Computed values

Crystal, System, Method, Remark, Bader charge on Be for defect charge state q = +3 [e], Bader charge on Be for defect charge state q = +1 [e]
fluorite CaF2, Be_Ca center, r2SCAN, this charge state isn't settled, 1.79, 1.79